{"formula": "CoY₃", "sg": "Pnma", "case": "(1 0 0) surface, 10.3 Å film", "xc": "r2SCAN", "surface formation energy [J m-2]": 1.2}
{"formula": "Hg₃SnS₄", "sg": "I-42m", "case": "(1 0 0) surface, 9.0 Å film", "xc": "PET-OMat-S (machine-learned potential)", "surface formation energy [J m-2]": 0.2}
{"formula": "CdPb₂S₃", "sg": "Immm", "case": "(0 0 1) surface, 6.1 Å film", "xc": "HSEsol", "remark": "doubtful: it includes the strain energy of another functional's geometry", "surface formation energy [J m-2]": 0.6}
{"formula": "Cu₂GdGe₂", "sg": "I4/mmm", "case": "(1 0 0) surface, 6.0 Å film", "xc": "HSE03", "remark": "doubtful: it includes the strain energy of another functional's geometry", "surface formation energy [J m-2]": 1.5}